{"compound": "CuCo₂O₂S₂", "space_group": "#74", "system": "uniaxial strain ε = +1% along [001]", "method": "PBEsol", "volume per atom [Å³ per atom]": 11.5}